Simulation summary

formula, symmetry, theory, volume [Å³/atom]
K2SI3Br3, Fmm2, r2SCAN meta-GGA, 35.2